Q: What does HSEsol give for monoclinic TiRu6Si5 in C2/m?
A: The density of states within about 0.4 eV of the Fermi energy is 0.091 states/eV per atom.

Q: What does WC give for Cs2NaVI6 in P-3m1?
A: The density of states within about 0.4 eV of the Fermi energy is 0.433 states/eV per atom, the spin polarization ratio near the Fermi energy is 93.71 % and the largest atomic spin magnetic moment is 2.076 μB.

Task: estimate the HSE12s result for an Ir-on-Pt substitution in hexagonal PtPd3 in P-6m2 (1 out of 9).
Answer: density of states within about 0.4 eV of the Fermi energy 1.248 states/eV per atom

Q: What does AM05 give for orthorhombic ordered In0.4Ga0.6Sb in F222?
A: The density of states within about 0.4 eV of the Fermi energy is 0.409 states/eV per atom.

Q: What does r2SCAN+D3(BJ)-ATM give for orthorhombic Ge3Si6C in Imm2?
A: The density of states within about 0.4 eV of the Fermi energy is 0.051 states/eV per atom.

Q: What does DFT-PBEsol give for Pb substituting for Al in TiCo2Al2 in I4/mmm (1 in 10)?
A: The density of states within about 0.4 eV of the Fermi energy is 0.932 states/eV per atom, the spin polarization ratio near the Fermi energy is -29.28 %, the total spin magnetic moment of the cell is 13.36 μB and the largest atomic spin magnetic moment is 1.377 μB.

Task: estimate the DFT-HSE06 result for NiAs-type AlP.
Answer: density of states within about 0.4 eV of the Fermi energy 0.112 states/eV per atom

Q: What does SOGGA give for La4PtNi3 in Pmm2?
A: The density of states within about 0.4 eV of the Fermi energy is 0.801 states/eV per atom.

Task: estimate the DFT-r2SCAN result for orthorhombic Ta3V3Co10 in Imm2.
Answer: density of states within about 0.4 eV of the Fermi energy 1.010 states/eV per atom

Task: estimate the DFT-HSE06 result for TaNbW2Co8 in P3m1.
Answer: density of states within about 0.4 eV of the Fermi energy 0.779 states/eV per atom

Task: estimate the MS1 result for tetragonal NiHfP2 in P4/nmm.
Answer: density of states within about 0.4 eV of the Fermi energy 0.457 states/eV per atom

Task: estimate the BLYP result for a neutral P vacancy (9-fold site) in trigonal MnPdP in P31m (27-atom simulation cell).
Answer: density of states within about 0.4 eV of the Fermi energy 0.630 states/eV per atom, spin polarization ratio near the Fermi energy -39.80 %, total spin magnetic moment of the cell 24.09 μB and largest atomic spin magnetic moment 2.769 μB

Q: What does HSE12s give for a Sn-on-Pb substitution in orthorhombic PbO2 in Pnma (1 out of 8)?
A: The density of states within about 0.4 eV of the Fermi energy is 0.009 states/eV per atom.

Q: What does HSE12s give for Ta substituting for Nb in ZrNbAlC in P63mc (1 in 8)?
A: The density of states within about 0.4 eV of the Fermi energy is 0.276 states/eV per atom.

Q: What does r2SCAN+SOC give for Ba2Ga3Sn in Pmm2?
A: The density of states within about 0.4 eV of the Fermi energy is 0.418 states/eV per atom.

Task: estimate the BEEF-vdW result for a Pt-on-Ir substitution (site 2 of 3) in tetragonal La2Ir4NiGe3 in P-4m2 (1 out of 12).
Answer: density of states within about 0.4 eV of the Fermi energy 0.670 states/eV per atom

Q: What does DFT-PBEsol give for a neutral Y antisite on the Sc site in monoclinic YSc4 in C2/m (30-atom simulation cell)?
A: The density of states within about 0.4 eV of the Fermi energy is 1.707 states/eV per atom.

Task: estimate the HSE12s result for hexagonal ordered Sc5Sb1.5As1.5 in P-62m.
Answer: density of states within about 0.4 eV of the Fermi energy 0.622 states/eV per atom

Q: What does DFT-r2SCAN give for a neutral Sn-on-Mg antisite (8-fold site) in Mg6CoSn2 in P-62m (27-atom cell)?
A: The density of states within about 0.4 eV of the Fermi energy is 0.408 states/eV per atom, the spin polarization ratio near the Fermi energy is -13.15 %, the total spin magnetic moment of the cell is 1.02 μB and the largest atomic spin magnetic moment is 0.809 μB.

Q: What does SOGGA give for orthorhombic ordered Sn0.6Si0.4 in Imma?
A: The density of states within about 0.4 eV of the Fermi energy is 0.138 states/eV per atom.

Task: estimate the DFT-r2SCAN result for a F-on-C substitution (9-fold site) in hexagonal TiCrC in P-62m (1 out of 9).
Answer: density of states within about 0.4 eV of the Fermi energy 0.501 states/eV per atom, spin polarization ratio near the Fermi energy -48.62 %, total spin magnetic moment of the cell 10.68 μB and largest atomic spin magnetic moment 1.481 μB

Q: What does DFT (LDA) give for tetragonal Ru2GaP in P4/mmm?
A: The density of states within about 0.4 eV of the Fermi energy is 0.285 states/eV per atom.

Q: What does DFT-r2SCAN give for a substitutional Sb impurity (14-fold site) in cubic Cr in Pm-3n (1 out of 32)?
A: The density of states within about 0.4 eV of the Fermi energy is 0.758 states/eV per atom.

Q: What does r2SCAN+SOC give for a Zr-on-Nb substitution in rhombohedral Nb2Zn3Ga in R-3m (1 out of 8)?
A: The density of states within about 0.4 eV of the Fermi energy is 0.437 states/eV per atom.

Task: estimate the DFT-HSE06 result for a neutral Pt antisite on the Nb site (site 2 of 6) in orthorhombic Nb14RuPt in Cmmm (32-atom simulation cell).
Answer: density of states within about 0.4 eV of the Fermi energy 0.652 states/eV per atom

Q: What does vdW-DF give for orthorhombic ScTi3 in Pmmn?
A: The density of states within about 0.4 eV of the Fermi energy is 1.287 states/eV per atom.

Task: estimate the DFT-PBEsol result for tetragonal ScRu4Sn3 in I4/mmm (remark: doubtful).
Answer: density of states within about 0.4 eV of the Fermi energy 0.317 states/eV per atom

Q: What does DFT-r2SCAN give for Rh substituting for Co (site 2 of 2) in Co2NiCuAl4 in P4mm (1 in 8)?
A: The density of states within about 0.4 eV of the Fermi energy is 0.318 states/eV per atom, the spin polarization ratio near the Fermi energy is 22.28 %, the total spin magnetic moment of the cell is 2.405 μB and the largest atomic spin magnetic moment is 0.646 μB.

Q: What does rev-vdW-DF2 give for a Pt-on-Cu substitution in rhombohedral Ti2Ta2Ru3Cu in R3m (1 out of 4)?
A: The density of states within about 0.4 eV of the Fermi energy is 0.823 states/eV per atom.

Q: What does HSE03 give for a Pt-on-Ir substitution in rhombohedral IrPd3Al4 in R3 (1 out of 4)?
A: The density of states within about 0.4 eV of the Fermi energy is 0.315 states/eV per atom.

Q: What does DFT-PBEsol give for a neutral Pd vacancy in orthorhombic MnFe5Pd2 in Pmmm (32-atom simulation cell)?
A: The density of states within about 0.4 eV of the Fermi energy is 0.986 states/eV per atom, the spin polarization ratio near the Fermi energy is -33.88 %, the total spin magnetic moment of the cell is 70.13 μB and the largest atomic spin magnetic moment is 3.398 μB.

Q: What does DFT-r2SCAN give for La substituting for Ta (6-fold site) in Ta4AlC3 in P63/mmc (4.17% La)?
A: The density of states within about 0.4 eV of the Fermi energy is 0.261 states/eV per atom.